First-principles data

IrPtCoAl3 [P4mm], (110) surface, 4.1 Å film by DFT (PBEsol) => surface energy 2.22 J/m2
trigonal In3PAs2 [P3m1, No. 156], neutral vacancy on the P sublattice, relative to the pure elements, supercell of 24 atoms by DFT (PBE) (remark: doubtful) => formation energy 2.17 eV
triclinic Ga4Al4SiGe3O20 [P1, No. 1] by HSEsol => theoretical band gap 4.80 eV
cubic Ag2O [Pn-3m], (111) surface, 5.4 Å film by DFT (PBEsol) => mean distance to the nearest neighbour 2.045 Å, distance between the film's outermost nuclei 4.168 Å, shortest distance between two atoms 2.018 Å
Li3Cl2Br [I4/mmm] by PET-OMat-S (machine-learned potential) => volume 18.4 Å³/atom
tetragonal LaFeSi [P4/nmm, No. 129], neutral La self-interstitial, 24-site supercell by DFT (PBE) => density of states within about 0.4 eV of the Fermi level 0.718 states/eV per atom
Re2MoO9 [Cmmm], P substituting for O (site 3 of 4), 1 in 18 by DFT (PBE) => substitution energy 6.82 eV
monoclinic NbWS4 [Pm, No. 6], two-dimensional (2D) nanosheet, 1L by PBE+D3(BJ) => cleavage energy 0.58 J/m2
monoclinic cadmium metastannate (CdSnO3) [C2/m, No. 12] by DFT (PBE) => bulk modulus 64 GPa; vs observed: CdSnO3 (phase not stated): bulk modulus = 185 GPa
orthorhombic Y2AlInN4 [Pmm2, No. 25] by WC => volume 12.5 Å³/atom
Al2TeSe [R3m], sheet, 2 layers by r²SCAN+rVV10 => theoretical band gap 1.70 eV
orthorhombic ZnSn2O5(001) surface [Cmcm, No. 63], 10.4 Å thin film by DFT (PBE) => electron affinity 5.85 eV